First-principles data

Mg$_3$AlN$_3$ (space group P4/mmm) / PBEsol / near-Fermi-level density of states (DOS, window half-width ≈ 0.2 eV): 0.401 states/eV per atom / polycrystalline shear modulus in the Voigt-Reuss-Hill approximation: 32.42 GPa / Hill-averaged Young's modulus: 88.24 GPa / elastic stiffness coefficient c$_{11}$: 182.0 GPa / elastic stiffness coefficient c$_{12}$: 77.37 GPa / elastic stiffness coefficient c$_{13}$: 48.98 GPa
SnSTe (space group P6$_3$mc) / r²SCAN+rVV10 / near-Fermi-level density of states (DOS, window half-width ≈ 0.2 eV): 0.198 states/eV per atom
InGa$_3$P$_2$Sb$_2$ (space group Pm), -4.5% axial strain in the [100] direction / PBEsol / near-Fermi-level density of states (DOS, window half-width ≈ 0.2 eV): 0.082 states/eV per atom / total energy per atom referenced to zero strain: 19.59 meV/atom / uniaxial stress (tension positive): -5.466 GPa
BaPtIn$_5$ (space group P4/mmm) / AM05 / near-Fermi-level density of states (DOS, window half-width ≈ 0.2 eV): 0.379 states/eV per atom
TaVSi (space group Imma) / WC / near-Fermi-level density of states (DOS, window half-width ≈ 0.2 eV): 0.716 states/eV per atom
SrAlF$_6$ (space group Fm$\bar{3}$m), (001)-plane biaxial strain: +3.6%, cell clamped out of plane / PBEsol+D3(BJ) / near-Fermi-level density of states (DOS, window half-width ≈ 0.2 eV): 1.727 states/eV per atom / total energy per atom referenced to zero strain: 16.48 meV/atom / ⟨σ$_∥$⟩ (tension positive): 3.900 GPa
Heusler FeCo2Ge (space group Fm-3m), -0.8% uniaxial strain along [111] / MS0 / near-Fermi-level density of states (DOS, window half-width ≈ 0.2 eV): 0.257 states/eV per atom / average Fermi velocity: 6.264 10⁵ m/s / spin polarization ratio near the Fermi energy: 20.71 % / maximum spin magnetic moment on a single atom: 3.044 μ_B / total energy per atom referenced to zero strain: 0.714 meV/atom / uniaxial stress (tension positive): -2.864 GPa
Ge$_8$SiC (space group Imm2) / LDA / near-Fermi-level density of states (DOS, window half-width ≈ 0.2 eV): 0.090 states/eV per atom
eta-AuSn$_4$ (space group Ccce), -1.6% axial strain in the [001] direction / LDA (VWN) / near-Fermi-level density of states (DOS, window half-width ≈ 0.2 eV): 0.465 states/eV per atom
ordered ScSe$_{0.5}$S$_{0.5}$ (space group P6$_3$/mmc) / optB88-vdW / near-Fermi-level density of states (DOS, window half-width ≈ 0.2 eV): 0.401 states/eV per atom / energy relative to the R3m phase: -39.95 meV/atom
ScTa$_5$ (space group Cmmm) / PBEsol / near-Fermi-level density of states (DOS, window half-width ≈ 0.2 eV): 1.479 states/eV per atom / polycrystalline shear modulus in the Voigt-Reuss-Hill approximation: 52.11 GPa / Hill-averaged Young's modulus: 141.3 GPa / free-carrier plasma energy averaged over all directions: 5.211 eV / product of resistivity and electron mean free path, averaged over directions: 7.073 10⁻¹⁶ Ω m² / Hill-averaged Poisson ratio: 0.356
Pd$_7$Pb (space group I4/mmm) / r²SCAN+SOC / near-Fermi-level density of states (DOS, window half-width ≈ 0.2 eV): 1.167 states/eV per atom
LaPt4Pd (space group F-43m) / r²SCAN / near-Fermi-level density of states (DOS, window half-width ≈ 0.2 eV): 0.501 states/eV per atom / free-carrier plasma energy averaged over all directions: 3.844 eV / product of resistivity and electron mean free path, averaged over directions: 18.86 10⁻¹⁶ Ω m²
MnAl2 (space group P4/mmm), on the lattice of MnGa2 / HSE06 / near-Fermi-level density of states (DOS, window half-width ≈ 0.2 eV): 0.329 states/eV per atom / spin polarization ratio near the Fermi energy: -12.68 % / maximum spin magnetic moment on a single atom: 3.683 μ_B
rhenium ditelluride (space group P$\bar{6}$m2) / LDA (VWN) / near-Fermi-level density of states (DOS, window half-width ≈ 0.2 eV): 0.798 states/eV per atom
Hf$_2$Zr$_3$Rh (space group R$\bar{3}$m), with the lattice vectors of Hf$_2$Ti$_3$Rh / HSE06 / near-Fermi-level density of states (DOS, window half-width ≈ 0.2 eV): 0.747 states/eV per atom
IrRhCdPb (space group F$\bar{4}$3m) / HSE06 / near-Fermi-level density of states (DOS, window half-width ≈ 0.2 eV): 0.491 states/eV per atom / average Fermi velocity: 4.411 10⁵ m/s / elastic stiffness coefficient c$_{11}$: 144.3 GPa / elastic stiffness coefficient c$_{12}$: 173.5 GPa / elastic stiffness coefficient c$_{44}$: 62.86 GPa
TaNb2Mo3 (space group P4/mmm), on the lattice of TaW2Mo3 / PBEsol / near-Fermi-level density of states (DOS, window half-width ≈ 0.2 eV): 0.548 states/eV per atom / free-carrier plasma energy averaged over all directions: 8.288 eV / free-carrier plasma energy in the ab plane: 8.513 eV / Drude plasma energy ħω_p along the c axis: 7.818 eV / product of resistivity and electron mean free path, averaged over directions: 6.447 10⁻¹⁶ Ω m² / (ρλ)_ab: 6.171 10⁻¹⁶ Ω m²
CdBi3N (space group Pm-3m) / AM05 / near-Fermi-level density of states (DOS, window half-width ≈ 0.2 eV): 0.556 states/eV per atom
distrontium cuprate (space group Immm) / rev-vdW-DF2 / near-Fermi-level density of states (DOS, window half-width ≈ 0.2 eV): 0.123 states/eV per atom
InAl3Sb4 (space group I4/mmm) / r²SCAN / near-Fermi-level density of states (DOS, window half-width ≈ 0.2 eV): 0.524 states/eV per atom
ScAlGa (space group I4/mmm) / HSE06 / near-Fermi-level density of states (DOS, window half-width ≈ 0.2 eV): 0.373 states/eV per atom
Hf2ZrN (space group Immm), on the lattice of Hf2TiN / PBEsol / near-Fermi-level density of states (DOS, window half-width ≈ 0.2 eV): 0.632 states/eV per atom / average Fermi velocity: 3.776 10⁵ m/s / free-carrier plasma energy averaged over all directions: 4.402 eV / product of resistivity and electron mean free path, averaged over directions: 12.29 10⁻¹⁶ Ω m²
MgZrFe4 (space group F-43m) / PBEsol+SOC / near-Fermi-level density of states (DOS, window half-width ≈ 0.2 eV): 0.963 states/eV per atom / maximum spin magnetic moment on a single atom: 1.808 μ_B / largest single-atom μ$_{orb}$ (magnitude): 0.052 μ_B